DFT results

Calculations on the gas-phase ligand-exchange reaction Ta(CH$_{3}$)$_{3}$Cl$_{2}$ + GeH$_{4}$ → TaH(CH$_{3}$)$_{3}$Cl + GeH$_{3}$Cl with ωB97X-D3(BJ) yield a length of the newly formed Ta–H bond in the first product of 1.75 Å, a MBO(Ta–H) for the new bond in the first product of 0.96, a Hirshfeld partial charge on the Ta atom of the first product of 0.65 e, a length of the newly formed Ge–Cl bond in the second product of 2.15 Å, a Mayer bond order of the new Ge-Cl bond in the second product of 1.01 and a q(Ge) (Hirshfeld, second product) of 0.33 e.
With ωB97X-D3(BJ), we obtain for the transition state of the gas-phase insertion TaH3Cp2 + SiCl2 → TaH2(SiHCl2)Cp2 (singlet path) a breaking Ta–H bond length of 1.85 Å, a Mayer bond order for the Ta-H bond being cleaved of 0.44, a length of the developing tantalum–silicon bond of 2.87 Å, a MBO(Ta···Si) for the bond being formed of 0.59, a length of the developing silicon–hydrogen bond of 1.65 Å and a MBO(Si···H) for the bond being formed of 0.48.